PBEsol+D3 gives tetragonal LaCu$_4$Sn$_2$ intermetallic (I4/mcm) (remark: doubtful: it includes the strain energy of another functional's geometry) a ΔE$_f$ of -0.30 eV/atom.